Task: estimate the RPBE//rev-vdW-DF2 result for the reaction Ru(PhEt)(chd)* → Ru(chd)* + PhEt* on Ru(0001) precovered with 5.0 H per nm² (1.59 nm² cell, PhEt: ethylbenzene, chd: 1,3-cyclohexadiene) (remark: the search may have missed a lower arrangement of the layer; the path may rise further; only an estimate, as no saddle converged; the reactant is unbound in this method, so this means little).
Answer: activation barrier from the adsorbed reactant 1.39 eV

Task: estimate the DFT-r2SCAN result for migration of the Al interstitial in hexagonal Ta₅N₆ in #193.
Answer: Bader charge of Al (in the lowest state) 2.52 e, magnetic moment of Al (in the lowest state) 0.0 μB, relaxation volume (in the lowest state) 2.7 Å³ and shortest Al-N distance (in the lowest state) 2.04 Å

Task: estimate the CCSD(T)//ωB97X-D3(BJ) result for the gas-phase dissociative electron attachment e⁻ + SiMe2(tBu) → SiMe(tBu) + CH3⁻ (remark: not checked against measurements).
Answer: thermochemical threshold energy at 0 K 2.65 eV

Q: What does optB88-vdW//rev-vdW-DF2 give for the reaction N₂H₄* + Cl* → NH₂NH* + HCl* on the Ni(111) surface (remark: not checked against measurements)?
A: The reaction energy (each species adsorbed separately) is 1.15 eV.

Task: estimate the scalar-relativistic r²SCAN result for an isolated neutral Ru–Cd atom pair (lowest electronic state found, classical scattering by the repulsive part of the potential, Ru striking Cd at rest, by laboratory energy) (remark: not checked against measurements).
Answer: nuclear stopping cross section (at 190 eV) 484 eV Å², nuclear stopping cross section (at 570 eV) 921 eV Å², nuclear stopping cross section (at 1899 eV) 1750 eV Å² and nuclear stopping cross section (at 5697 eV) 2890 eV Å²

Q: What does r²SCAN+rVV10 give for the polar Pca2₁ phase of HfO₂ with 9.38 cat.% Sr and compensating vacancies on 4.69% of O sites (stress-free, one quasi-random Hf29Sr3O61 cell) (remark: the polar phase is strongly distorted)?
A: The effective coordination number of Sr is 7.0, the mean bond length of Sr is 2.459 Å, the effective coordination number of Hf is 6.3, the mean bond length of Hf is 2.118 Å, the effective coordination number of O is 3.2 and the mean bond length of O is 2.126 Å.

Task: estimate the optB88-vdW//rev-vdW-DF2 result for the reaction CH2C* → CH2* + C* on Sc/Si-terminated ScSi(010) (axes c < a < b) (remark: not checked against measurements; the program warned about an electronic state).
Answer: reaction energy (each species adsorbed separately) 0.95 eV

Q: What does DFT-r2SCAN give for the Os_Al defect in 2H-aluminum nitride (in its lowest form at each charge) (remark: not checked against measurements)?
A: The lowest principal value of the elastic dipole (positive if it expands the crystal) (charge 0) is 0.1 eV, the middle principal value of the elastic dipole (positive if it expands the crystal) (charge 0) is 7.0 eV and the highest principal value of the elastic dipole (positive if it expands the crystal) (charge 0) is 12.7 eV.

Task: estimate the PBE0-D3(BJ)//ωB97X-D3(BJ) result for the gas-phase ion-pair formation e⁻ + WHCl3 → WCl3⁺ + H⁻ + e⁻ (remark: not checked against measurements; a ground state's spin is unsure).
Answer: thermochemical threshold energy at 0 K 10.37 eV

Q: What does DFT-r2SCAN give for a Ga atom (bonded to 4 O; 3.37 Å from the defect) at an O vacancy holding one H (charge -1; as H on metal; the missing O was bonded to 3 Ga; nearest metals Ga at 1.5 Å, Ga at 1.6 Å, Ga at 2.1 Å, Ga at 2.7 Å and Ga at 3.4 Å) in amorphous In-Ga-Zn oxide (In:Ga:Zn = 1:4:1) (remark: not checked against measurements; a learned potential made the glass; metals trap two of the electrons, and in HSE06 such forms are almost never as stable as charge +1; without the cell's charged background, about 0.2 eV higher per unit of positive charge; with the core hole its sign may differ)?
A: The initial-state Ga 1s binding-energy shift (relative to its element's mean in the defect-free film) is 0.00 eV and the initial-state Ga 1s binding-energy shift (relative to the same atom without the defect) is -0.52 eV.

Q: What does DFT-r2SCAN give for NiAl in Pm-3m (under a constant hydrostatic pressure of 4 GPa, in tension along [100], other stresses relaxed, stress and strain counted from the hydrostatic state)?
A: The volume change (at 30% tensile strain) is 6.1 %, the volume change (at 32.5% tensile strain) is 7.3 %, the volume change (at 35% tensile strain) is 8.5 % and the volume change (at 37.5% tensile strain) is 9.9 %.

Q: What does r²SCAN ΔSCF give for an O atom (neighbours Ga at 1.81 Å (which has 4 O), In at 2.08 Å (6 O), In at 2.17 Å (5 O)) in amorphous phase of In-Ga-Zn-O with 3:1:1 cation stoichiometry (defect-free, quenched sample 4) (remark: not checked against measurements; a learned potential made the glass)?
A: The core-level O 1s binding-energy shift (relative to its element's mean in the defect-free film) is -0.12 eV.

Q: What does r²SCAN+rVV10 give for one Ti atom on defect-free freestanding single-layer 1H-MoTe₂ (remark: this method missed its lab check)?
A: The binding energy (at its deepest site, against the free atom, positive if bound) is 4.39 eV, the energy relative to the free atom (at the transition state for passing through) is -1.06 eV, the energy relative to bulk Ti (at its deepest site) is 0.49 eV and the energy relative to bulk Ti (at the transition state for passing through) is 3.81 eV.

Q: What does HSE06 on r²SCAN geometries give for β-Ga₂O₃ (C2/m) with 2.78% Cl occupancy of the O sublattice (N_Cl = 1.6×10²¹ cm⁻³) (periodic array of neutral dopants, site beside 3 Ga (1 of them tetrahedral), at the undoped r2SCAN lattice, site symmetry m, no spin-orbit coupling) (remark: this method missed its lab check)?
A: The optical effective mass along a (undoped host with as many electrons in rigid bands) is 0.482 m_e, the optical effective mass along b (undoped host with as many electrons in rigid bands) is 0.460 m_e and the optical effective mass normal to a and b (undoped host with as many electrons in rigid bands) is 0.457 m_e.

Q: What does DFT-r2SCAN give for regular Hf-O bond near the a-HfO₂/a-In₂O₃ interface (2.0 Å into the amorphous HfO2 from interface 1, total charge 0, reaction: among the atoms of Hf-O + HF, a step that breaks In-O, In-O, In-O, In-O, In-O, Hf-O, Hf-O, Hf-F, Hf-O, Hf-O and Hf-F and forms In-O, In-O, In-O, In-O, Hf-O, Hf-O, Hf-F, Hf-F, Hf-O and Hf-O) (remark: one path at one site in one model; a more direct path may be much lower; may include a change elsewhere in the stack; not checked against measurements)?
A: The forward barrier is 1.42 eV and the reverse barrier is 0.84 eV.

Task: estimate the ωB97X-D3(BJ) result for the reactant complex of the gas-phase oxidative addition Co(CO)2(NO) + NH3 → CoH(NH2)(CO)2(NO) (singlet) (remark: spin-contaminated).
Answer: entropy at 298 K and 1 bar relative to the separated reactants -141.1 J/(mol K), total Hirshfeld charge on the first reactant's atoms -0.25 e and magnitude of the net spin population on the first reactant's atoms 0.02